{"compound": "Cu-Zn compound Cu4Zn5", "space_group": "#139", "system": "ε_biax = -1% in the (001) plane", "method": "vdW-DF-C09", "computed bandgap [eV]": 0.00}
{"compound": "barium nickel silicide (BaNi2Si)", "space_group": "#160", "method": "PBEsol", "N(E) within ~0.2 eV of E_F [states/eV per atom]": 0.836}